DFT results

| crystal | space group | case | method | workfunction [eV] | expt. |
|---|---|---|---|---|---|
| ZrSi2 | Cmcm | (001) surface, 9.2 Å film | GGA-PBE | 4.3 | ZrSi2 (Cmcm): work function 3.8 eV (298 K) |
| ZrWC2 | - | (11-20) film, about 9 Å thick (on the ordered crystal's own axes), with Ti for the outermost W | GGA-PBEsol | 3.2 | - |
| tetragonal V5S4 (110) surface | I4/m | slab thickness = 18.8 Å | r²SCAN | 3.6 | - |
| C14 HfAl2 | P63/mmc | (10-10) surface, 13.5 Å film | LDA | 4.1 | - |
| YNi | - | (001) film, about 11 Å thick, with Al for the outermost Ni | PW91 | 3.1 | - |
| tetragonal NbTiO4 (100) surface | I-4m2 | slab thickness = 5.9 Å | GGA-PBEsol | 3.6 | - |
| FeB-type TiSi (100) surface | - | slab thickness = 6.4 Å | GGA-PBEsol | 2.7 | - |
| cubic NiH (001) surface | Fm-3m | slab thickness = 5.6 Å | GGA-PBEsol | 4.9 | - |